DFT results

Task: estimate the GGA-PBE result for orthorhombic Pb2HfTiO6 (space group Pmm2, orthorhombic) (remark: doubtful).
Answer: harmonic mean of the directional hole effective masses 0.562 mₑ

Task: estimate the PBEsol+U result for tetragonal HfZr2TiSe8 (space group P-4m2, tetragonal) (remark: doubtful).
Answer: harmonic mean of the directional hole effective masses 0.266 mₑ

Q: What does GGA-PBEsol give for monoclinic SnSiO4 (space group Cc, monoclinic) (-1.2% uniaxial strain parallel to [010]) (remark: doubtful)?
A: The harmonic mean of the directional hole effective masses is 3.763 mₑ.

Q: What does GGA-PBEsol give for cubic Al4Sb3P (space group P-43m, cubic) (+2% uniaxial strain parallel to [111])?
A: The harmonic mean of the directional hole effective masses is 0.193 mₑ, the strain energy is 3.263 meV atom⁻¹ and the uniaxial stress (+ tensile, − compressive) is 1.982 GPa.

Q: What does WC give for trigonal Sc2InN3 (space group P-3m1, trigonal)?
A: The harmonic mean of the directional hole effective masses is 0.406 mₑ.

Task: estimate the GGA-PBE result for rhombohedral ScInO3 (space group R32, rhombohedral) (+2% biaxial strain parallel to (0001), zero out-of-plane strain) (remark: doubtful).
Answer: harmonic mean of the directional hole effective masses 1.586 mₑ

Task: estimate the r²SCAN result for CdSn2GeO4 (space group Cm) (remark: doubtful).
Answer: harmonic mean of the directional hole effective masses 1.659 mₑ

Task: estimate the LDA result for berlinite (aluminum orthophosphate) (+3% uniaxial strain parallel to [11-20]) (remark: doubtful).
Answer: harmonic mean of the directional hole effective masses 4.678 mₑ

Task: estimate the GGA-PBE result for matlockite-type BaFCl (space group P4/nmm, tetragonal).
Answer: harmonic mean of the directional hole effective masses 1.698 mₑ

Task: estimate the r²SCAN result for ReO3-type tungstic oxide (remark: doubtful).
Answer: harmonic mean of the directional hole effective masses 1.643 mₑ

Task: estimate the GGA-PBE result for Cd2HgZnS4 (space group P3m1) (P3m1 order with 30% unlike pairs).
Answer: harmonic mean of the directional hole effective masses 0.306 mₑ

Q: What does GGA-PBE give for Ge4SSe3 (space group P-1) (remark: doubtful: the k-points may have missed a band edge, or a crossing of bands)?
A: The harmonic mean of the directional hole effective masses is 2.143 mₑ.

Task: estimate the optB88-vdW result for hexagonal Mg4As2Se (space group P-6m2, hexagonal).
Answer: harmonic mean of the directional hole effective masses 0.430 mₑ

Task: estimate the PBE+rVV10L result for Mg6S5Se (space group P3m1).
Answer: harmonic mean of the directional hole effective masses 0.720 mₑ

Task: estimate the r²SCAN result for orthorhombic scandium niobate (space group Cmmm, orthorhombic) ([100], [001] shear strain component = +1.2%).
Answer: harmonic mean of the directional hole effective masses 2.050 mₑ, strain energy 0.704 meV atom⁻¹ and τ 1.571 GPa

Q: What does GLLB-SC give for cubic silver tantalate ((001) biaxial strain, ε = +4.5%)?
A: The harmonic mean of the directional hole effective masses is 1.696 mₑ.

Q: What does GGA-PBEsol give for tetragonal Al3PAs2 (space group I-4m2, tetragonal)?
A: The harmonic mean of the directional hole effective masses is 0.267 mₑ.

Q: What does GFN1-xTB (tight binding) give for rhombohedral GeSi7 (space group R3m, rhombohedral)?
A: The harmonic mean of the directional hole effective masses is 0.284 mₑ.

Q: What does GGA-PBEsol give for monoclinic YSc4InN6 (space group C2/m, monoclinic)?
A: The harmonic mean of the directional hole effective masses is 0.464 mₑ.

Task: estimate the GGA-PBE result for tetragonal LaScAl2O6 (space group I-42m, tetragonal).
Answer: harmonic mean of the directional hole effective masses 1.071 mₑ

Q: What does PBE+U give for orthorhombic BST50 (space group Amm2, orthorhombic) (remark: doubtful)?
A: The harmonic mean of the directional hole effective masses is 1.155 mₑ.

Q: What does GGA-PBEsol give for orthorhombic CsYHgSe3 (space group Cmcm, orthorhombic) ((001) biaxial strain, ε = -1%)?
A: The harmonic mean of the directional hole effective masses is 0.393 mₑ, the strain energy is 1.211 meV atom⁻¹ and the average in-plane normal stress (+ tensile, − compressive) is -0.610 GPa.

Task: estimate the r²SCAN result for TiO2 (space group P3221) (+1.6% uniaxial strain along [1-100], other dimensions held) (remark: doubtful).
Answer: harmonic mean of the directional hole effective masses 1.747 mₑ
When unstrained TiO2 (anatase, I41/amd) is measured, the hole mass is 0.8 m_e (298 K).

Task: estimate the vdW-DF result for monoclinic Hg4Te2SeS (space group Cm, monoclinic).
Answer: harmonic mean of the directional hole effective masses 1.273 mₑ

Task: estimate the GGA-PBEsol result for trigonal Ga2AlAs3 (space group P3m1, trigonal).
Answer: harmonic mean of the directional hole effective masses 0.134 mₑ

Task: estimate the GGA-PBEsol result for Na2GeO3 (space group Cmc21) (at 10 GPa).
Answer: harmonic mean of the directional hole effective masses 2.925 mₑ

Task: estimate the GGA-PBE result for Ge3Si3N8 (space group P-6) (-2.25% biaxial strain in the (0001) plane, other dimensions held).
Answer: harmonic mean of the directional hole effective masses 1.533 mₑ

Q: What does RPBE give for rhombohedral MgZnSiGeO6 (space group R3, rhombohedral) (+0.5% uniaxial strain parallel to [0001]) (remark: doubtful)?
A: The harmonic mean of the directional hole effective masses is 2.277 mₑ.

Task: estimate the GGA-PBEsol result for monoclinic InGa3Al2N6 (space group Cm, monoclinic) (+1% uniaxial strain parallel to [100]).
Answer: harmonic mean of the directional hole effective masses 0.530 mₑ, strain energy 0.886 meV atom⁻¹ and uniaxial stress (+ tensile, − compressive) 2.535 GPa

Task: estimate the GGA-PBE result for BaCaZr2O6 (space group P4/mmm) (at 3 GPa) (remark: doubtful).
Answer: harmonic mean of the directional hole effective masses 1.266 mₑ

Q: What does GGA-PBE give for rhombohedral Al2AsP (space group R3m, rhombohedral)?
A: The harmonic mean of the directional hole effective masses is 0.285 mₑ.

Q: What does GGA-PBE give for monoclinic Ga2B2N3P (space group Cm, monoclinic) (with the lattice vectors of Al2B2N3P)?
A: The harmonic mean of the directional hole effective masses is 0.472 mₑ.